Calculated properties

HfTi7MnB18 [C2] | r²SCAN | B0: 248 GPa
rhombohedral GaSn2Sb [R3m] | r2SCAN+rVV10 | magnetization M: 0.00 μ_B/atom
tetragonal CrNb15O13 [P4/nmm] | r²SCAN | magnetization M: 0.00 μ_B/atom
rhombohedral KGaO2 [R3] | r²SCAN | computed band gap: 3.35 eV
tetragonal La4Ni2Ru [I-42d] | r²SCAN | B0: 51 GPa
orthorhombic YPO4 [Pnma] | r²SCAN | ΔHf: -3.19 eV per atom
tetragonal Fr4SnTe4(101) surface [P-421c] | r2SCAN+rVV10 | ionization potential (IP): 3.68 eV
Cs2LiCl3 [Pnma] | r2SCAN0 (remark: the crystal is unstable) | width of the electrochemical stability window vs. Li: 4.13 V
rhombohedral MgMoN2 [R3m] | r²SCAN | volumetric mass density: 6.32 g/cc | E_compound − E_competing phases: 39 meV/atom | E_coh per atom: 5.26 eV per atom
cubic LiAt [F-43m] | r2SCAN+rVV10 | elastic shear modulus: 4 GPa | Young's modulus E: 12 GPa
Ca2TiF6 [P-3m1] | r2SCAN+U | mean atomic volume: 12.7 Å3/atom
NaLi3S2 [P-3m1], (0001) surface | r²SCAN (remark: may be polar) | surface energy per unit area: 1.00 J/m²
Y4B [R-3m] | r²SCAN | volumetric mass density: 4.21 g/cc | E_compound − E_competing phases: 189 meV/atom | E_coh per atom: 4.53 eV per atom | electronic DOS g(EF): 0.68 per eV per atom
T′-La2CuO4 [I4/mmm] | r2SCAN+U | computed smallest direct band-gap energy Eg,dir: 1.05 eV
tetragonal YFe2Al2C(103) surface [P4/mmm], nonmagnetic calculation | GGA-PBEsol | WF: 3.96 eV
monoclinic LiSiBO4(110) surface [Pc] | r²SCAN | surface energy per unit area: 1.02 J/m²
hexagonal GaAlTeS [P63mc] | r2SCAN+rVV10 | volumetric mass density: 4.11 g/cc | E_compound − E_competing phases: 103 meV/atom | E_coh per atom: 3.72 eV per atom
rhombohedral In18As15S4 [R3] | r2SCAN+rVV10 | volumetric mass density: 5.27 g/cc | E_compound − E_competing phases: 26 meV/atom | E_coh per atom: 3.27 eV per atom | electronic DOS g(EF): 0.14 per eV per atom
tetragonal Fr2SrCdAt6 [I4/m] | r2SCAN+rVV10 | B0: 18 GPa
hexagonal Sr2SnWO6 [P63/mcm] | r²SCAN | magnetization M: 0.00 μ_B/atom
orthorhombic SrLaFe3O7 [Cmm2] | r2SCAN+U | magnetization M: 0.00 μ_B/atom
hexagonal Hf4Zr3N [P6322] | GGA-PBEsol | volumetric mass density: 10.56 g/cc | electronic DOS g(EF): 0.72 per eV per atom
Ag7Zn7Fe3GaO3F27 [P3] | r2SCAN, by a search for non-collinear orders | total magnetization from a noncollinear calculation: 0.00 μB per formula unit
Nb3N [Pnma] | PBEsol+DMFT at 600 K with a fixed double counting, paramagnetic | band gap of the paramagnetic state from DMFT: 0.0 eV | mass renormalisation factor within DMFT: 1.10 | linear specific-heat coefficient γ (DMFT, per f.u.): 2.7 mJ/(mol K²) | largest single-axis instantaneous local moment from dynamical mean-field theory: 1.70 μ_B | largest screened local moment along one axis from paramagnetic DMFT: 0.06 μ_B
monoclinic U2TiC2 [C2/m] | r²SCAN | computed band gap: 0.00 eV
triclinic Sc2NbO5 [P-1] | r²SCAN | ΔHf: -3.43 eV per atom
Tl2Ca2O5 [Cmcm] | r²SCAN | magnetization M: 0.00 μ_B/atom
trigonal BaMg2Sb2 [P-3m1] | HSEsol | computed band gap: 1.31 eV
monoclinic Ba3Cr2MnRu3H18 [Cc] | r²SCAN | B0: 54 GPa
monoclinic LiMnF4 [C2/m] | r2SCAN+U | mass loss as F2 in the first decomposition step: 6.9 %
trigonal Co3C2 [P-3m1] | r²SCAN | largest atom-resolved magnetic moment: 1.97 μ_B | unsigned degree of spin polarisation at EF: 58 %
LiMgCdAlTe4 [I-4], light: 450, lifetime: 1, gap: HSE06, bands: semilocal | HSE06, with r2SCAN's spin-orbit correction | computed band gap Eg in the photovoltaic cell: 2.56 eV